crystal, space group, case, functional, remark, result
tungsten disulfide (WS2), -, two-dimensional crystal, GGA-PBEsol, -, average DOS within approximately ±0.2 eV of the Fermi level 0.402 states/eV per atom; mean in-plane stiffness (2D Young's modulus) 105.7 N/m
Pb2BiNbO6, "Amm2, orthorhombic", -2% equibiaxial strain in (010), mBJ, -, calculated band gap 2.62 eV
L12 TiCo3, -, -, SCAN, doubtful, average DOS within approximately ±0.2 eV of the Fermi level 0.474 states/eV per atom; Fermi-surface average of v_F 3.247 10⁵ m/s; spin polarisation in the vicinity of the Fermi level -87.94 %; maximum atom-resolved spin moment 1.283 Bohr magnetons
Sc2AlP3, P-6m2, at 5 GPa, PET-MAD-S 1.6 (machine-learned potential), -, average volume per atom 17.7 A^3/atom
PdNiGeSi, "Pmc21, orthorhombic", "+2% equibiaxial strain in (001), other strain components zero", GGA-PBE, -, mean nearest-neighbor separation 2.397 Å; shortest Ni–neighbor distance in the first coordination shell 2.379 Å; longest Ni bond length in the first coordination shell 2.494 Å
indium vanadate (InVO4), "Cmmm, orthorhombic", P = 15 GPa, GGA-PBEsol, -, calculated smallest valence-to-conduction band gap at the same k-point 0.687 eV
TlRbNiF4, "I4mm, tetragonal", -, PET-OMat-S (machine-learned potential), -, Hill-averaged shear modulus G_H 15.76 GPa; polycrystalline Young's modulus (Hill) 41.31 GPa; elastic constant C11 80.12 GPa; elastic constant C12 27.07 GPa; elastic constant C13 19.65 GPa; elastic constant C33 46.93 GPa
BaLi2S2, "P-3m1, trigonal", -, GGA-PBE, -, formation energy from the elements -1.61 eV per atom
CSi5N8, "I-4, tetragonal", [001] axis strained uniaxially by -1.5%, DFT-LDA, doubtful, reciprocal of the direction-averaged inverse hole effective mass 1.496 m0
HgZn2Te3, P63mc, -, GGA-PBEsol, -, D_calc 6.583 g/cc; mean nearest-neighbor separation 2.661 Å; lattice constant a 4.378 Å; cell parameter along the c axis 21.71 Å; average Hg-site bond length (4 nearest neighbors) 2.775 Å
cesium hexafluorobismuthate (CsBiF6), "R-3, rhombohedral", +0.5% equibiaxial strain in (0001), HSE06@PBE, -, calculated band gap 5.07 eV
Sn2GeSiO8, "Pm, monoclinic", -, GGA-PBE, doubtful: it includes the strain energy of another functional's geometry, formation energy from the elements -1.76 eV per atom
Cs2SrV4O12, P4/mmm, -, GGA-PBEsol, -, electron band mass 2.20 m0
Hf6O, "P-31c, trigonal", +2% equibiaxial strain in (0001), r2SCAN meta-GGA, -, (0001) out-of-plane strain -1.123 %
Ni6AuHg, "P-6m2, hexagonal", "+2.25% equibiaxial strain in (11-20), other strain components zero", GGA-PBEsol, -, mean nearest-neighbor separation 2.513 Å; shortest Ni–neighbor distance in the first coordination shell 2.448 Å; longest Ni bond length in the first coordination shell 2.841 Å
Sb2Se, "I41/amd, tetragonal", -, PET-OMAD-S (machine-learned potential), without LO-TO splitting, highest phonon wavenumber at q = 0 (without LO–TO splitting) 167 1/cm